PBEsol gives a Hg-on-Na substitution (Hg_{Na}) in NaTlO2 (P6_3/mmc) (1 in 8) a substitution energy of 2.53 eV.